r2SCAN+SOC run on Ga4Rh3 (R-3m), Ir_Rh (14-fold site), 1 out of 12 finished: density of states within about 0.4 eV of the Fermi level = 0.414 states/eV per atom
r2SCAN+rVV10 run on Mn4Cr3 (I4/mmm) finished: density of states within about 0.2 eV of the Fermi level = 1.063 states/eV per atom
HISS run on AgHS (Aem2), sheet, 2 layers finished: ionization potential = 6.30 eV
MVS run on Cu2MgSe2(10-11) surface (R-3m), slab thickness = 10.0 Å finished: ionization potential = 5.15 eV
r2SCAN run on RuCo3La2Ge4 (P-4m2) finished: lattice constant a = 4.162 Å, lattice constant c = 10.17 Å
HSE06 run on Al4CuIr3(110) surface (P4/mmm), slab thickness = 4.2 Å (remark: doubtful) finished: density of states within about 0.2 eV of the Fermi level = 0.399 states/eV per atom
HSE06 run on ScRbS2, thin film exposing the (11-20) face, slab thickness of about 10 Å finished: ionization potential = 4.79 eV
r2SCAN run on SnVNbTi(110) surface (F-43m), slab thickness = 9.1 Å (remark: doubtful) finished: mean distance to the nearest neighbour = 2.750 Å, distance between the film's outermost nuclei = 7.214 Å, shortest distance between two atoms = 2.712 Å